With DFT-HSE06, we obtain for the Be_Si defect in zircon-type ZrSiO4 a r_min(Be–O), charge state q = +2 of 1.44 Å, an off-center displacement of Be (charge state +2) of 0.43 Å, a r_min(Be–O), charge state q = +1 of 1.47 Å, an off-center displacement of Be (charge state +1) of 0.44 Å, a r_min(Be–O), charge state q = 0 of 1.58 Å and an off-center displacement of Be (charge state 0) of 0.19 Å.
With r2SCAN ΔSCF on r2SCAN+rVV10 geometries, we obtain for an O atom (in C2H3O2; bonded to C, and to Y of the surface) of reacted acetic acid (split into C2H3O2 (on Y) and H (on O)) on fluorinated bixbyite Y2O3(111) with a bridging fluorine density of 3.1 × 10¹⁴ cm⁻² (coverage = 0.52/nm2) (remark: not checked against measurements; other products may be lower) an O 1s core-level shift (CLS) from the line of O bound to C in gas-phase AcOH of -1.41 eV, a ΔBE_initial(O 1s) vs. O bonded to C in AcOH(g) of 0.20 eV and an O 1s BE shift due to final-state effects, referenced to O bound to C in AcOH vapor of -1.61 eV.
Calculations on a C atom (in a molecule with no bond to the surface; bonded to H and 2 N) of intact adsorbed imidazole on silicon (100) surface (2×1) whose dimers each carry one hydrogen atom and one OH group, with all the groups on the same side of the row (coverage = 0.85/nm2) with r2SCAN on r2SCAN+rVV10 geometries (remark: the surface is metastable, as it has a lower form) yield a C Bader charge (ground state) of 1.07 e, a Bader charge of C with the core hole (hole charge included) of -0.19 e and a change in adsorbate Bader electron population from the ground state to the core-hole state (overestimates electron transfer) of 0.10.
Calculations on the reaction SiIOCH(CH3)2* → CH3CH(CH3)O* + SiI* on Si/Ti-terminated Ti5Si3(0001) with RPBE//rev-vdW-DF2 (remark: not checked against measurements; the program warned about an electronic state) yield a reaction energy at infinite separation of the adsorbed species of -0.45 eV.
Calculations on C on As's site next to interstitial H in zinc-blende AlAs in F-43m (charge 0, C3v symmetry, local vibrational mode: the 3rd highest of 9, a bend or wag of H across its bond to C, 2-fold degenerate) with PBEsol at r2SCAN's lattice yield a harmonic vibrational frequency (64-site supercell, single k-point) of 557 cm⁻¹.
Calculations on a C atom (in C14H18Ru; bonded to 2 C and Ru, and to Ru of the surface) of reacted Ru(EtCp)2 (rearranged) on adsorbate-free Ru(0001) (coverage = 0.99/nm2) with PBEsol ΔSCF on r2SCAN+rVV10 geometries (remark: not checked against measurements; other products may be lower) yield a core-level C 1s binding-energy shift (relative to C bonded to H, 2 C and Ru in gaseous Ru(EtCp)2, the higher in binding energy of 2 such, after adding the adsorbate-free surface's work function) of -0.80 eV.
With DLPNO-CCSD(T)/CBS//B3LYP-D4 plus ωB97M-V/SMD solvation, we obtain for H2O + Sc(OH)2(NHScF2(H2O))(H2O) = Sc(OH)2(NH2)(H2O) + ScF2(OH)(H2O) (aqueous, left to right) (in pure water, 1 M undissociated molecules, continuum solvation only) (remark: checked against only a few measurements) a change in Gibbs energy on reaction at 25 °C of -48.8 kJ/mol.
With r2SCAN+rVV10, we obtain for an N atom (in C6H12NSi2; bonded to 2 Si, and to 3 Ti of the surface) of reacted SiMe3(NHSiMe3) (split into C6H12NSi2 (on Ti) and 7 × H (on Ti)) on adsorbate-free Ti(0001) (coverage = 0.84/nm2) (remark: other products may be lower) a min. N-Si bond distance of 1.78 Å, a maximum bond distance r_max(N–Si) of 1.79 Å, a distance from N to the nearest surface Ti atom of 2.13 Å, a max. N-Ti bond length (adsorbate-substrate) of 2.27 Å and a height z (z = 0 at the top heavy atom of the adsorbate-free surface) of 1.7 Å.
Calculations on the Os_N defect in ditantalum nitride (Ta2N) in P-31m, no. 162 (energetically preferred site among the inequivalent ones) with optB86b-vdW on r2SCAN geometries (remark: not checked against measurements) yield an Os impurity formation energy, referenced to bulk Os and N2 of 8.08 eV.
Calculations on the Ta–O bond-breaking reaction in the etching of Ta2O5 by aqueous HF2⁻ with NH4⁺, modeled by the TaO(OH)2-OTaO(OH)2 cluster (route starting with metal binding of the new group, in 1 M pre-associated etchant with 3 extra explicit solvent waters) with ωB97M-V/SMD//B3LYP-D4 (remark: this method missed its lab check; rough, as its top isn't a saddle; the metal has fewer neighbors than in many solids, so may react far more easily than its film; the metal may hold too few waters; ωB97M-V's barriers on metals are below measured ones; forms with a further bridge, which can be much lower, were left out) yield a lg(k/s⁻¹) per bond from Eyring theory at 25 °C and c(preassociated etchant) = 1 mol/L of 1.7.
With LAK with a full core hole on r2SCAN geometries, we obtain for an O atom (neighbours In at 2.01 Å (which has 6 O), Ga at 2.02 Å (5 O), In at 2.26 Å (7 O), In at 2.29 Å (6 O)) in a-In-Ga-O (cation ratio In:Ga = 1:1) (defect-free, melt-quenched sample 8, broadened by 1 eV, energy scale aligned to the experimental peak of ZnO) (remark: such values missed their lab check; a learned potential made the glass) an O K-edge absorption threshold (taken at a cross-section of 0.25 Mb) of 531.63 eV, a spectral centroid Ec of the oxygen K-edge absorption in the range 528 to 548 eV of 538.69 eV, an O K-edge XAS peak position (1st of 4 peaks) of 533.5 eV, an O K-edge NEXAFS peak energy (2nd peak out of 4) of 536.1 eV, an O K-edge XAS peak energy E_peak (3rd of 4) of 539.3 eV and an O K-edge XANES peak energy (peak 4 of 4) of 541.6 eV.
With r2SCAN + Landauer transport, we obtain for Zn substituting for Al at the Σ3 (111)[1-10] symmetric tilt grain boundary in CsCl-type NiAl (solute coverage 7.04 atoms/nm²) (remark: this method missed its lab check on pure metals' clean boundaries; the solute hardly binds there; the solute's site lies off the boundary plane; may not be converged) a solute-induced increase in specific grain boundary resistance of 0.186 fΩ m², an ASR (area-specific resistance) of 0.886 fΩ m², an average electron reflection coefficient of 48.9 % and a ballistic Landauer conductance per unit area of 0.5516 ×10¹⁵ S/m².
With DFT-r2SCAN, we obtain for one Mn interstitial in FSG (SiOF) with 7% F (q = 0 e, averaged over the simulation cells) (remark: not checked against measurements; the glass is a bond-switching model; charge or spin leaves the guest in some cells) a barrier to diffuse 10 Å from its lowest-energy site of 2.28 eV.
With DD-PBE0 on HSE06 geometries, we obtain for C on O's site next to Sn on Ga's site in β-Ga2O3 in C2/m (charge 0, spin 1/2, on the Ga site with 6 O at a mean 2.00 Å and the O site with 3 Ga at a mean 1.87 Å, about Cs symmetry, nucleus: Ga with 6 O at 1.95 to 2.11 Å, 3.36 Å from the atom with the most spin) (remark: this charge is never the stable one; the isotropic part lacks core polarization) a Fermi contact term for ⁶⁹Ga of -8.04 MHz and a Ga-69 dipolar hyperfine constant A_dip (A∥ = A_iso + 2A_dip) of 0.35 MHz.
Calculations on the Pt_Ir defect in iridium monosilicide (IrSi) in Pnma, no. 62 (chemical-potential range limited by precipitation of the pure elements or by vacancies forming spontaneously, without other compounds as competing phases) with PBEsol on r2SCAN geometries (remark: not checked against measurements) yield a defect formation energy of dissolved Pt, Ir-rich chemical potentials, bulk Pt reference of -0.30 eV and a defect formation energy of dissolved Pt, Si-rich chemical potentials, bulk Pt reference of -1.75 eV.
With rev-vdW-DF2, we obtain for HCOOH* → CHOH* + O* on Rh(111) at a MeCp precoverage of 1.9 nm⁻² (supercell area of 1.57 nm²) (remark: this method missed its lab check on clean surfaces' barriers; the clean surface's cell may differ in width) a change in apparent activation energy relative to the clean surface, both measured from the gas phase of 0.01 eV.
With transition-state theory on r2SCAN+rVV10, we obtain for one Ar atom in a-GeO2 (at one cell's bottleneck, in a ring of 11 Ge and 11 O atoms, centred 1.79 Å from the nearest atom of the undisturbed glass, closest contact Ar to O 2.65 Å) (remark: not checked against measurements; a learned potential made the glass; uncertain by an order of magnitude or more; a real film may be far more permeable) a log10 P at 25 °C for that cell (dilute-gas permeability P in mol/(m·s·Pa)) of -39.9, a log10 P at 200 °C for that cell (dilute-gas permeability P in mol/(m·s·Pa)) of -30.3 and a log10 P at 400 °C for that cell (dilute-gas permeability P in mol/(m·s·Pa)) of -25.4.
With optB88-vdW on rev-vdW-DF2 geometries, we obtain for an ordered monolayer of the phosphonic acid C18H39O3P (R-PO(OH)2 → RPO3H* + ½ H2, R = octadecyl) on bare Nb(110) substrate (2-molecule cell, 3.72 molecules/nm²) (remark: this kind of calculation missed its lab check; such changes were mostly too negative; noisy by about 0.05 eV) a Φ_coated − Φ_uncoated of -1.98 eV.
Calculations on Zr diffusing by the vacancy mechanism in niobium diboride (NbB2) in P6/mmm, no. 191 (replacing niobium, with a niobium-site vacancy as its partner) with RPBE on r2SCAN geometries (remark: not checked against measurements) yield a solute–vacancy binding enthalpy at 0 K (positive when the pair is bound) of 0.02 eV.
With transition-state theory with Eckart tunneling on ωB97M-V//ωB97X-D3(BJ), we obtain for the exchange reaction AlHF2(g) + SiH4(g) → AlH2F(g) + SiH3F(g) (remark: not checked against measurements) a log₁₀ of the rate coefficient in cm³ molecule⁻¹ s⁻¹ at 100 °C in the high-pressure limit of -20.4, a log₁₀ of the rate coefficient in cm³ molecule⁻¹ s⁻¹ at 200 °C in the high-pressure limit of -18.9, a log₁₀ of the rate coefficient in cm³ molecule⁻¹ s⁻¹ at 300 °C in the high-pressure limit of -17.8 and a log₁₀ of the rate coefficient in cm³ molecule⁻¹ s⁻¹ at 400 °C in the high-pressure limit of -17.0.
Calculations on an F atom (in BF2; bonded to B, and to Si of the surface) of reacted BF3 (split into BF2 (on N and Si) and F (on Si)) on pristine β-Si3N4(0001) (coverage = 0.67/nm2) with r2SCAN on r2SCAN+rVV10 geometries (remark: the surface is metastable, as it has a lower form; other products may be lower) yield a F Bader charge (ground state) of -0.88 e, a Bader charge of F with the core hole (hole charge included) of -0.09 e and a change in adsorbate Bader electron population from the ground state to the core-hole state (overestimates electron transfer) of 0.24.
Calculations on Au at the coincidence boundary between Mo (110) and Ru (0001) (area per solute 1.05 nm², surface cell ratio 15:16, relative rotation 24.7°, residual Ru strain 3% / 0.9%) with DFT-r2SCAN (remark: not checked against measurements; an idealized interface, with no sites tried inside the Ru) yield a segregation energy at the preferred site with respect to the substitutional position in bulk Mo (negative = exothermic) of -0.74 eV.
Calculations on Pt diffusing by the vacancy mechanism in diniobium nitride (Nb2N) in P-31m, no. 162 (replacing niobium, with a niobium-site vacancy as its partner) with PBEsol on r2SCAN geometries (remark: not checked against measurements; activation energies built on it missed their lab check) yield a migration barrier within the (001) plane of 3.06 eV, an upper bound on the migration barrier for three-dimensional diffusion of 3.14 eV and an E_saddle,max (solute hops) − E_min (solute–vacancy pair) of 0.91 eV.
With r2SCAN ΔSCF, we obtain for the metal atom (of those within 4 Å) whose 1s level changes most at an O vacancy (charge +2) in a-In-Zn-O (cation ratio In:Zn = 5:1) (remark: not checked against measurements; a learned potential made the glass; some sites include a lasting rearrangement of the glass) a Zn 2p binding energy shift scatter (1σ, 6 sites where the selected atom is Zn) of 0.19 eV.
With transition-state theory on r2SCAN+rVV10, we obtain for a single Ni atom adsorbed on clean MgO(100) (remark: this method missed its lab check on barriers; the search for paths was incomplete; assumes that the spin changes freely along the path) a jump rate per path along the easiest diffusion direction at 25 °C of 3.9e+06 s⁻¹, a jump rate per path along the easiest diffusion direction at 100 °C of 5.3e+07 s⁻¹, a jump rate per path along the easiest diffusion direction at 250 °C of 1.1e+09 s⁻¹ and a jump rate per path along the easiest diffusion direction at 400 °C of 5.6e+09 s⁻¹.
Calculations on Li on Ga's site next to interstitial H in wurtzite GaN in P63mc (charge +1, spin 1, about Cs symmetry) with DD-PBE0 on HSE06 geometries yield a total gallium spin population of -0.04 electrons, a total hydrogen spin population of 0.01 electrons, a total lithium spin population of 0.07 electrons and a total nitrogen spin population of 1.97 electrons.
Calculations on Sn(NMe2)4 adsorbed on fluorinated anatase TiO2(101), with 5.2 terminal F and 5.2 bridging F per nm² (undissociated, 0.86 molecules/nm²) with r2SCAN+rVV10 (remark: the gap nearly closes, so it's sensitive to the cell and method; at best metastable, as a reacted form is lower in r2SCAN+rVV10) yield a Bader net charge on the adsorbed molecule or its fragments of 0.87 e, an adsorbate-induced shift of the vacuum level of -2.16 eV and an adsorbate spin magnetic moment from Hirshfeld partitioning (absolute value) of 0.84 Bohr magnetons.
With DFT-r2SCAN, we obtain for Ni diffusing by the vacancy mechanism in hafnium (Hf) in P63/mmc, no. 194 (replacing hafnium, with a hafnium-site vacancy as its partner) (remark: not checked against measurements) a migration barrier within the (001) plane of 0.74 eV, an upper bound on the migration barrier for three-dimensional diffusion of 0.85 eV, an E_saddle,max (solute hops) − E_min (solute–vacancy pair) of 0.74 eV and a solute–vacancy binding enthalpy at 0 K (positive when the pair is bound) of 0.12 eV.
Calculations on a C atom (in C8H17Cu2N2; bonded to H, N and 2 C; one of 2 alike) of the adsorbed product of the step O-H* + [Cu(iPr-amd)]2 → O-Cu2(iPr-amd)* + HiPr-amd (iPr-amd = N,N'-diisopropylacetamidinato) on α-Al2O3 (0001) (hydroxylated, bridging OH: 15.3 nm⁻²) (coverage = 0.73/nm2) with PBEsol ΔSCF on r2SCAN+rVV10 geometries (remark: its lab check passed, but had no case like this; the product may have lower forms) yield a C 1s core-level binding energy (CLBE, from the surface's pre-adsorption vacuum level, aligned to one measured peak) of 290.33 eV.
Calculations on Bi on Ge's site next to N on Ge's site in diamond-cubic Ge in Fd-3m (in its lowest form at each charge) with DD-r2SCAN yield a V_rel (q = 0) of -7.2 Å3, a biaxial strain coefficient of the formation energy, (001) plane, tensile strain positive, charge state q = 0 of 43 meV/%, a strain derivative of the defect formation energy for uniaxial stress along [110] (tensile strain positive), charge state 0, minimum over defect orientations of -41 meV/% and a maximum ∂E_form/∂ε over orientations, uniaxial tension along [110] with lateral relaxation, charge state 0 of 83 meV/%.
With binary-encounter-Bethe (BEB) theory on G0W0 levels//ωB97X-D3(BJ), we obtain for gaseous Al(OEt) (name: ethoxoaluminium) (remark: not checked against measurements) a total ionization cross section at an incident electron energy of 70 eV of 11.1 Å², a total ionization cross section at an incident electron energy of 100 eV of 10.6 Å², a total ionization cross section at an incident electron energy of 200 eV of 8.26 Å², a total ionization cross section at an incident electron energy of 500 eV of 4.79 Å² and a total ionization cross section at an incident electron energy of 1000 eV of 2.89 Å².
Calculations on an O atom (bonded to 2 In and 2 Zn; 2.94 Å from the defect) at interstitial H (charge +1; as a hydroxyl; nearest metals Zn at 2.3 Å, In at 2.6 Å, In at 2.7 Å, In at 2.8 Å and In at 3.0 Å) in a-In-Zn-O (cation ratio In:Zn = 2:1) with DFT-r2SCAN (remark: such values missed their lab check; a learned potential made the glass) yield a ¹⁷O quadrupole coupling constant (C_Q) of -2.64 MHz and an electric field gradient asymmetry parameter of 0.66.